{"formula": "an O vacancy near the interface of SiO2 on Si3N4", "case": "5.2 Å into the amorphous SiO2 from interface 2, at a site bonded to 2 Si", "xc": "HISS", "remark": "one site in one model; not converged with the cell's size; the same calculation in HSE06 missed its lab check", "transition level above valence band of amorphous Si3N4 (+2/0) [eV]": 0.92}